rhombohedral LaAlO3 [R-3c], vacancy of La, net spin 2 μB at charge -1 and 1 μB at charge -2 / DD-r2SCAN / E(−/2−) - E_VBM 1.12 eV / E_CBM - E(−/2−) 5.13 eV
gallium arsenide, Taᵢ defect, in its lowest form at each charge / HSE06 (remark: one charge would lose its carrier to a band) / E(+/0) - E_VBM 1.29 eV / pressure coefficient of the (+1/0) transition level relative to the valence band maximum -11 meV/GPa / d[EC − ε(+1/0)]/dP 128 meV/GPa
ZrSiO4 [I41/amd], P on Si's site next to a vacancy of Zr, in its lowest form at each charge / DD-r2SCAN (remark: not checked against measurements) / E(−/3−) - E_VBM 2.41 eV / pressure coefficient of the (-1/-3) transition level relative to the valence band maximum 16 meV/GPa / d[EC − ε(-1/-3)]/dP 11 meV/GPa
zirconia [No. 137], Er_{Zr} defect / HSE06 (remark: the host's gap may be too narrow; not checked against measurements; 4f levels left out) / E(+/−) - E_VBM 1.52 eV / E_CBM - E(+/−) 4.18 eV